{"formula": "V2TiSiC4", "sg": "P3m1", "xc": "MS-PBEl", "volume [Å³ per atom]": 11.7}
{"formula": "MgZn3S2Te2", "sg": "R3m", "xc": "PET-OMat-S (machine-learned potential)", "volume [Å³ per atom]": 25.7}